{"compound": "alpha-aluminum(III) oxide", "space_group": "#167", "system": "substitutional C impurity at the O site next to interstitial H, q = -1", "method": "DFT (r2SCAN)", "Al Bader charge (one atom, 1.8 Å from the defect center) [e]": 2.48, "Al Bader charge (one atom, 1.9 Å from the defect center) [e]": 2.48, "Al Bader charge (one atom, 2.0 Å from the defect center) [e]": 2.46, "Al Bader charge (one atom, 2.3 Å from the defect center) [e]": 2.49, "O Bader charge (one atom, 2.3 Å from the defect center) [e]": -1.68, "average net Bader charge of 2 oxygen atoms at a distance of 2.5 Å from the defect centre [e]": -1.68}
{"compound": "w-aluminium nitride", "system": "substitutional Sc impurity at the Al site, charge 0, atom: Al with 4 N at 1.89 to 1.93 Å, 4.9 Å from the defect", "method": "DFT (r2SCAN)", "net Bader charge on Al in the ground state [e]": 2.40, "Bader charge difference Δq of Al (defective minus pristine crystal) [e]": 0.00}